{"formula": "H at an interstitial site in amorphous Ga-Sn-Zn oxide (Ga:Sn:Zn = 1:2:4 at. ratio)", "xc": "HSE06", "remark": "a learned potential made the glass; not checked against measurements; leaves out levels buried in the valence band", "σ(ε_KS) of the filled defect level over sites, charge -1, OH group with two trapped electrons nearby [eV]": 0.24}
{"formula": "H interstitial in amorphous Sn-Zn-O (Sn:Zn = 1:2)", "xc": "HSE06", "remark": "a learned potential made the glass; not checked against measurements; leaves out levels buried in the valence band; some of its traps are shallow in r2SCAN, and may ionise in a larger cell", "σ(ε_KS) of the filled defect level over sites, charge -1, OH group with two trapped electrons nearby [eV]": 0.37}
{"formula": "V_O+H complex in a-InYO with In:Y = 5:1", "xc": "r2SCAN", "remark": "a learned potential made the glass; not checked against measurements; leaves out levels buried in the valence band; some of its traps are shallow in r2SCAN, and may ionise in a larger cell", "SD over sites of the filled KS defect level, q = -1 [eV]": 0.22}
{"formula": "H interstitial in amorphous In-Si-O (In:Si = 5:1)", "xc": "HSE06", "remark": "a learned potential made the glass; not checked against measurements; leaves out levels buried in the valence band; some of its traps are shallow in r2SCAN, and may ionise in a larger cell", "σ(ε_KS) of the filled defect level over sites, charge -1, OH group with two trapped electrons nearby [eV]": 0.37}